Simulation summary

crystal	case	theory	remark	Ru 3d5/2 BE (vs. EF, one-point calibration to experiment) [eV]	ΔEB(Ru 3d5/2) relative to the substrate line [eV]
0.25 ML O(hcp)/Ru(0001)-(2×2)	surface Ru atom (bonded to O and 9 Ru, and to Br of the adsorbate; 1.1 Å below the adsorbate-free surface's top heavy atom; one of 2 alike) beside intact adsorbed TiBr4, at a coverage of 0.99/nm²	RPBE ΔSCF on r2SCAN+rVV10 geometries	its lab check passed, but had no case like this; partly dissociated, with a bond stretched by over 18%; at best metastable, as a reacted form is lower; a bond of the surface opens	280.09	0.10